## an isolated pair of neutral K and Mo atoms, lowest electronic state found, the interaction energy over the bare nuclei's repulsion
scalar-relativistic r²SCAN results
remark: not checked against measurements
screening function at an interatomic distance of 2 Å: 0.000533
screening function at an interatomic distance of 2.2 Å: 0.000303
screening function at an interatomic distance of 2.4 Å: 0.000152
screening function at an interatomic distance of 2.6 Å: 4.21e-05
screening function at an interatomic distance of 2.8 Å: -3.81e-05
screening function at an interatomic distance of 3 Å: -9.44e-05

## clean (100) surface of TiN, tetrakis(dimethylamido)zirconium adsorbed on a full inhibitor layer of butanethiol (bound by BuSH → C4H9S* + ½ H2; 5.6 per nm²), less one molecule per cell,, 1.78 nm² cell, gas at 10 Pa
transition-state theory on optB88-vdW//r²SCAN+rVV10 results
remark: not checked against measurements; its electronic state is in doubt; the reference layer relaxed to a lower form; with estimated vibrations
log₁₀ of the equilibrium fractional surface coverage of the undissociated molecule at 250 °C, reactions excluded: -7.8